Within r2SCAN meta-GGA, the (110) surface of Li2BaGa3 (Cmcm) is found to have a NH₃ adsorption energy ΔE_ads in the molecular state from r2SCAN of -0.53 eV. Within the study of adsorption in HSE06 (starting from r2SCAN+rVV10's structures), the (001) face of Ba₃In₂O₆ (No. 139) is found to have a HSE06 adsorption energy of CO of -0.59 eV. Within derived from HSE06, and from the study of doping limits (r2SCAN, against HSE06's band edges), ordered CdTe₀.₈₇₅S₀.₁₂₅ (No. 216) is found to have an energy difference between the n-type and p-type doping limits of 2.12 eV. Within r2SCAN meta-GGA, MnNi₆Al (No. 225) is found to have a bulk elastic modulus of 192 GPa. Within r2SCAN meta-GGA, CsCl-type TmIr (remark: 4f moments left out; the magnetic order is undecided) is found to have a largest atom-resolved magnetic moment of 0.08 μ_B, a saturation magnetic polarisation Js of 0.02 T, a Fermi-level spin polarization magnitude of 22 % and a magnetic energy difference ΔE = E_other − EFM (lowest-energy other order) of 1 meV per magnetic atom. Within r2SCAN meta-GGA, TbMgGa₃ (No. 63) is found to have an average formation energy E_f for a vacancy set of 1.35 eV. As measured, Al2O3 (α, R-3c) has a formation enthalpy of -1675.7 kJ/mol. theta-alumina was studied in r2SCAN+rVV10, where its E_form equals -3.34 eV per atom. Y₃GaO₆ (No. 36) was studied in r2SCAN meta-GGA, where its average volume per atom equals 13.3 Å³ per atom.